Formula  Case  Theory  Remark  Defect formation enthalpy with the Fermi energy at midgap [eV]
perovskite LaRhO3  La-site Zr (ZrLa), at the defect's most favorable μ limit  r²SCAN with HSE06 band edges  further charges may be stable  0.94